Computed values

[PET-OMAD-S (machine-learned potential)] ZrNbV₄ (#216), under uniaxial strain of +0.5% in the [111] direction: minimum optical phonon frequency ω_min at the Γ point (imaginary modes negative) = 131.5 1/cm
[DFT-PBEsol] NaCaCdP (#216): formation energy from the elements = -0.40 eV atom⁻¹
[DD-RSH-CAM] Y2O2Te (I4/mmm), at 10 GPa: calculated E_g (direct) = 3.414 eV
[optB86b-vdW] SrPbHf₂O₆ (#44), under uniaxial strain of -1% in the [001] direction: calculated bandgap energy = 3.53 eV